{"formula": "hydroxylated monoclinic HfO2(001) surface (7.6 bridging OH/nm²)", "case": "O atom (bonded to C, and to Hf of the surface) of intact adsorbed acetylacetone (enol), θ = 0.95 nm⁻²", "xc": "r²SCAN on r²SCAN+rVV10 geometries", "remark": "at best metastable, as a reacted form is lower", "ground-state q_Bader(O) [e]": -1.24, "q_Bader(O) with the core hole (hole charge included) [e]": -0.74, "core-hole-induced increase in the adsorbate's Bader electron count (overestimates CT)": 0.14}
{"formula": "bare CoSi2(111), ending in a Si-Co-Si trilayer", "case": "Ti atom (bonded to 4 Br, and to Co and 3 Si of the surface) of intact adsorbed TiBr4, coverage 0.91 per nm²", "xc": "PBEsol ΔSCF on r²SCAN+rVV10 geometries", "remark": "not checked against measurements; partly dissociated, with a bond stretched by over 18%; at best metastable, as a reacted form is lower; less sure for a transition metal in a compound", "XPS chemical shift of Ti 2p3/2 vs. Ti bonded to 4 Br in TiBr4(g) (adsorbate-free surface work function added) [eV]": -3.58}
{"formula": "amorphous InGaZnO4 (quenching rate = 270 K/ps) with one O atom replaced by Cl", "case": "where the host O had bonds of 1.84, 2.05, 2.14 and 2.18 Å to Ga, Zn, In and Zn, respectively", "xc": "hybrid DFT (HSE06)", "remark": "a learned potential made the glass; not checked against measurements; one site in one model; one of its charges may have a lower form; includes a lasting rearrangement of the glass", "charge-state transition level (+1/-1) under the CBM [eV]": -0.68}
{"formula": "Al(C2H5)2(Cp)(ads) → Al(C2H5)2(ads) + Cp(ads) on RhAl(110) with Al/Rh termination", "xc": "optB88-vdW//rev-vdW-DF2", "remark": "the same calculation in rev-vdW-DF2 missed its lab check; an adsorbate's ring lies on the surface, and has nearly left its metal", "activation energy (Ea) relative to the adsorbed reactant state [eV]": 0.58}
{"formula": "bare (010) surface of β-Ga2O3", "case": "reaction GaCl3* + DME(g) → GaCl3(DME)* (DME = 1,2-dimethoxyethane) at a top Ga atom (originally bonded to 3 O), surface unit cell of 1.37 nm²", "xc": "RPBE//r²SCAN+rVV10", "remark": "not checked against measurements; a state may be metastable; the surface is metastable, as it has a lower form", "reaction energy of the ligand's uptake [eV]": 0.72}
{"formula": "alpha-GaN", "case": "pair made of a Cd dopant on a Ga site and a Ca dopant on a Ga site, charge +1, spin 3/2, about C1 symmetry, nucleus: Ga with 4 N at 1.92 to 1.96 Å, 1.96 Å from the atom with the most spin, the lower in isotropic coupling's size of 2 such", "xc": "hybrid DFT (HSE06)", "remark": "a state with opposed spins is lower; the ground state is unsure", "⁶⁹Ga quadrupole coupling constant [MHz]": 22.2, "quadrupolar asymmetry parameter ηQ": 0.25, "spin density integrated over the atom's Voronoi cell [electrons]": -0.008, "s contribution to the site's PAW-sphere spin magnetisation [electrons]": -0.006, "PAW-sphere p spin population of the atom [electrons]": -0.011, "d contribution to the site's PAW-sphere spin magnetisation [electrons]": 0.008}
{"formula": "amorphous ternary oxide containing indium and gallium in a mole ratio of 1 to 5", "case": "O atom (bonded to 1 In and 2 Ga at 1.88 to 2.10 Å), defect-free quenched configuration #3", "xc": "r²SCAN with semicore states", "remark": "such values missed their lab check; a learned potential made the glass", "oxygen-17 quadrupolar coupling C_Q [MHz]": 6.76}
{"formula": "pristine β-Si3N4(0001)", "case": "Hf atom (bonded to 4 N, and to 3 N of the surface) of intact adsorbed Hf(NEtMe)4, θ = 0.67 nm⁻²", "xc": "r²SCAN+rVV10", "remark": "the surface is metastable, as it has a lower form; partly dissociated, with a bond stretched by over 18%", "min. Hf-N bond distance [Å]": 2.12, "longest Hf–N bond length [Å]": 2.50, "smallest r(Hf–N) to a substrate atom [Å]": 2.30, "maximum Hf–N bond distance to the substrate [Å]": 2.40, "height above the topmost non-hydrogen atom of the adsorbate-free surface [Å]": 1.1}
{"formula": "LaF3(0001)", "case": "reaction La(CF3COO)3* → La vacancy + La(CF3COO)3(g) at a top La atom (originally bonded to 9 F), surface unit cell of 1.33 nm²", "xc": "HSE06-D3(BJ)//r²SCAN+rVV10", "remark": "not checked against measurements", "energy change on desorption of the etch product [eV]": 6.30}
{"formula": "monoclinic ZrO2", "case": "pair made of an interstitial H atom and a Nb dopant on a Zr site, charge -1, spin 1/2, about C1 symmetry, nucleus: O with 3 Zr at 2.09 to 2.25 Å, 1 H at 2.16 Å and 1 Nb at 2.18 Å, 2.18 Å from the atom with the most spin", "xc": "hybrid DFT (HSE06)", "a_iso(¹⁷O) [MHz]": 3.81, "¹⁷O dipolar hyperfine coupling T (A∥ = a_iso + 2T) [MHz]": -2.89, "¹⁷O quadrupolar coupling constant CQ [MHz]": -1.45, "quadrupolar asymmetry parameter ηQ": 0.68, "spin density integrated over the atom's Voronoi cell [electrons]": 0.025, "PAW-sphere p spin population of the atom [electrons]": 0.003}
{"formula": "(111) surface of palladium carrying 1.0 F per nm² on the terrace", "case": "etch step *PdF + *F → PdF2(g) (the Pd is an adatom, and takes F from the terrace), surface unit cell of 1.05 nm²", "xc": "r²SCAN+rVV10", "remark": "r2SCAN+rVV10's magnetism here may be an artefact; the open-shell product is less sure", "zero-point vibrational energy correction to the reaction energy, final state the separated products [eV]": -0.01}
{"formula": "tetragonal ZrSiO4", "sg": "No. 141", "case": "Fe dopant on a Si site, each chemical potential set to the energy per atom of the pure element", "xc": "hybrid DFT (HSE06)", "remark": "a hybrid suits this metal reservoir poorly; not checked against measurements", "E_f(q = -2, EF = E_VBM) [eV]": 12.92}
{"formula": "O vacancy near the amorphous SiO2/β-Ga2O3(010) interface", "case": "5.3 Å from interface 1 on the β-Ga2O3 side, 3-fold Ga-coordinated site", "xc": "DFT (r2SCAN)", "remark": "one site in one model; the same calculation in HSE06 missed its lab check", "effective correlation energy U for defect charge q = +1 [eV]": -0.54}
{"formula": "F-adsorbed Nb(110) (θ = 6.5 F/nm², initially adsorbate-free surface)", "case": "removal of one surface atom as NbF3(g), surface unit cell of 0.92 nm²", "xc": "r²SCAN+rVV10", "remark": "not checked against measurements; an upper bound", "ΔE_rem (minimum over sites found, any ligands supplied by the surface) [eV]": 8.00}
{"formula": "hexagonal Ru", "sg": "No. 194", "case": "randomly distributed substitutional Br on Ru sites, c = 6.2/100 per lattice site, no phonons, direction-averaged", "xc": "PBEsol + Kubo-Greenwood", "residual electrical resistivity [uOhm cm]": 53.8, "ρ_res/c (c = defect concentration) [μΩ cm per % of sites]": 8.6}
{"formula": "fifth transition state in the aqueous cleavage of the Si-N bond of Si(NH2)2F-N(SiH3)2 (a cluster model of silicon nitride) by water (helped by NH3)", "case": "3 further explicit waters, etchant at 1 mol/L, associative path; at this point: Si-O forms", "xc": "ωB97M-V/SMD//B3LYP-D4", "Si-N Wiberg bond order (bond to the leaving group)": 0.67, "IAO charge on the central Si atom [e]": 1.82, "leaving N atom charge (IAO) [e]": -1.34, "Wiberg bond order of the Si–O bond being formed": 0.10}